The nearest metal to an H on metal at an O vacancy holding two H (charge +2) in amorphous GaZnO_x (Ga/Zn = 5/1) was studied in HSE06 ΔSCF on r2SCAN geometries (remark: not checked against measurements; a learned potential made the glass; without the cell's charged background, about 0.2 eV higher per unit of positive charge), where its Ga 2p ⟨ΔE$_{b}$⟩ over 8 Ga sites (zero at the mean Ga binding energy of the film without defects) equals 0.35 eV, its lowest Ga 2p chemical shift from the mean gallium binding energy in the defect-free film (8 sites where the atom is gallium) equals 0.05 eV and its E$_{b}$(Ga 2p, highest of 8 Ga sites) − E$_{b}$(Ga 2p, defect-free film mean) equals 0.82 eV.
Within ωB97M-V/SMD//B3LYP-D4, aqueous Si-Ge scission with HF$_{2}$⁻ as the etching species (Si(GeH$_{3}$)(OH)$_{2}$-GeH$_{3}$ cluster for SiGe) (1 M etchant, 6 more waters treated explicitly, associative channel) (remark: this method missed its lab check; the change with temperature is unreliable; ωB97M-V's barriers for Ge and SiGe are far above those from measured etch rates) is found to have an overall free-energy barrier ΔG‡ (80 °C, largest climb from the reactants or any earlier minimum) of 60.2 kJ/mol and a log10 of the pseudo-first-order Eyring rate constant per bond in s⁻¹ at 80 °C and 1 mol/L etchant of 4.0.
the reaction Al(C2H5)* → Al* + C2H5* on Al-terminated D023-ZrAl3(110) was studied in RPBE//rev-vdW-DF2 (remark: this method puts whole depositions too far uphill), where its ΔE$_{rxn}$ (species adsorbed separately) equals 0.19 eV.
the gas-phase oxidative-addition pathway from RhCl3 + HBr to RhHBrCl3 was studied in PBE0-D3(BJ)//ωB97X-D3(BJ) (remark: the same calculation in ωB97M-V missed its lab check on transition metals' reaction enthalpies; a ground state's spin is unsure; a species has a lower, rearranged form), where its enthalpy change from reactants to products at 298 K equals 5.3 kJ/mol.